First-principles data

DFT (PBEsol) run on scandium diffusion along the (10-12)[1-210] symmetric tilt grain boundary in hexagonal close-packed ruthenium (remark: the same calculation in r2SCAN missed its lab check) finished: E(substitutional Sc) − E(most stable Sc state there) = 0.00 eV, energy of substitutional Sc paired with an Ru-site vacancy, relative to the lowest-energy Sc state there = 1.32 eV